First-principles data

When 1T-PtSe2 in P-3m1 (-3% biaxial strain in the (0001) plane) is calculated with PBE+D3(BJ) (remark: without LO-TO splitting), the highest optical phonon frequency at Γ is 222 cm-1.

We ran SevenNet-l3i5 (machine-learned potential) on NbTaNa₂O₆ in R3 (remark: without LO-TO splitting) and found that its highest optical phonon frequency at Γ is 892 cm-1.

We ran SevenNet-0 (machine-learned potential) on GeSi5 in I-4m2 (remark: without LO-TO splitting) and found that its highest optical phonon frequency at Γ is 399 cm-1.

When AlTi in P6̄m2 ((0001) biaxial strain, ε = -3%) is calculated with MACE-MPA-0 (machine-learned potential) (remark: without LO-TO splitting), the highest optical phonon frequency at Γ is 234 cm-1.